Simulation summary

When Cd_{In}-C_{P} in indium phosphide (charge -1, spin 1/2, about C3v symmetry, nucleus: In with 4 P at 2.55 to 2.57 Å, 6.57 Å from the atom with the most spin, mean of 3 alike) is calculated with DFT-HSE06 (remark: the isotropic part lacks core polarization), the isotropic hyperfine coupling constant a_iso for ¹¹⁵In is 9.71 MHz and the anisotropic ¹¹⁵In hyperfine interaction constant b (A∥ = a + 2b) is 3.33 MHz. We ran DFT-HSE06 on m-phase Hf0.25Zr0.75O2 (P21/c) with a titanium content of 6.25% of all cations (cell and ions relaxed to zero stress, single Zr23Hf7Ti2O64 SQS cell) (remark: not checked against measurements) and found that its calculated bandgap energy (counting any defect levels) is 4.73 eV.